formula  case  theory  remark  shortest edge of the pseudocubic cell [Å]  middle edge of the pseudocubic cell [Å]  longest edge of the pseudocubic cell [Å]
Hf0.5Zr0.5O2 in the tetragonal P42/nmc structure with Al replacing 6.25% of the cations and Cl replacing 3.12% of the anions  unstressed, disorder represented by a single Hf15Zr15Al2O62Cl2 quasirandom cell  DFT (LDA)  not checked against measurements  5.039  5.046  5.158
nonpolar orthorhombic Pbcn HfO2 co-doped with 6.25% La on the cation sublattice and 3.12% H on the anion sublattice  unstressed, disorder represented by a single Hf30La2O62H2 quasirandom cell  DFT-PBEsol  not checked against measurements  4.958  5.209  5.697
Y-V co-doped Pbcn HfO2 (9.38 cat.% Y, 9.38 cat.% V)  unstressed, disorder represented by a single Hf26Y3V3O64 quasirandom cell  DFT-r2SCAN  not checked against measurements  4.907  5.202  5.723
polar orthorhombic (Pca21) ZrO2 with Ca on 6.25% of the cation sites and compensating vacancies on 3.12% of the O sites  coherent with the (111) plane of the polar phase at 0% biaxial strain, in its own most stable orientation, one SQS supercell (Zr30Ca2O62)  DFT-PBEsol  not checked against measurements; the best-oriented polar phase is strongly distorted  5.085  5.135  5.202
non-polar orthorhombic (Pbcn) Hf0.5Zr0.5O2 with Al on 12.5% of the cation sites and W on 6.25% of the cation sites  stress-free, one quasi-random Hf13Zr13Al4W2O64 cell  DFT-r2SCAN  not checked against measurements  4.876  5.149  5.663
Hf0.5Zr0.5O2 in the tetragonal P42/nmc structure with Gd replacing 12.5% of the cations and F replacing 6.25% of the anions  unstressed, disorder represented by a single Hf14Zr14Gd4O60F4 quasirandom cell  DFT (LDA)  not checked against measurements  5.068  5.087  5.127
polar orthorhombic (Pca21) HfO2 with Sc on 6.25% of the cation sites and compensating vacancies on 1.56% of the O sites  coherent with the (001) plane of the polar phase at 0% biaxial strain, in its own most stable orientation, one SQS supercell (Hf30Sc2O63)  r2SCAN+rVV10  not checked against measurements  5.019  5.055  5.224
antipolar orthorhombic (Pbca) Hf0.5Zr0.5O2  clamped to the polar phase's (011) plane at +3% biaxial strain, in its own lowest orientation, one quasi-random Hf16Zr16O64 cell  DFT-r2SCAN  not checked against measurements  5.032  5.109  5.425